Simulation summary

PBEsol+D3 predicts that LaB2O4Cl [P-1] has a formation energy per atom of -2.95 eV per atom.